Formula & Space group & System & Functional & Remark & Isotropic part of the ¹⁷O hyperfine tensor [MHz] & A_dip(¹⁷O) (A∥ = A_iso + 2A_dip) [MHz] & Nuclear quadrupole coupling constant of ¹⁷O [MHz] & Spin density integrated over the atom's Voronoi cell [electrons] \\
\hline
alpha-aluminum oxide & - & Al-site La paired with the O self-interstitial, charge -1, spin 1/2, about C1 symmetry, nucleus: O with 3 Al at 1.79 to 1.86 Å and 1 La at 2.55 Å, 2.13 Å from the atom with the most spin & PBEsol on HSE06 geometries & this charge is never the stable one & -22.8 & -11.7 & 2.48 & 0.067 \\
monoclinic zirconium dioxide & P21/c & O-site Te, charge -1, spin 1/2, on the O site with 3 Zr at a mean 2.09 Å, about C1 symmetry, nucleus: O with 4 Zr at 2.14 to 2.28 Å, 2.25 Å from the atom with the most spin & PBEsol on HSE06 geometries & - & 2.16 & -2.05 & -0.85 & 0.027 \\
ferroelectric orthorhombic hafnia & - & Hf-site Sr paired with Hf-site Y, charge 0, spin 1/2, about C1 symmetry, nucleus: O with 3 Hf at 2.06 to 2.22 Å and 1 O at 2.33 Å, 2.33 Å from the atom with the most spin & PBEsol on HSE06 geometries & a lower, rearranged state exists; the electron may be partly the host's own & -27.0 & -41.1 & -3.58 & 0.263 \\
β-gallium(III) oxide & C2/m & Ga-site Be paired with Ga-site Sn, charge +1, spin 1/2, on the Ga site with 4 O at a mean 1.84 Å and the Ga site with 6 O at a mean 2.00 Å, about Cs symmetry, nucleus: O with 1 Be at 1.95 Å and 2 Ga at 2.10 Å, with the most spin & DD-PBE0 on HSE06 geometries & - & -52.6 & -134 & -14.4 & 0.923 \\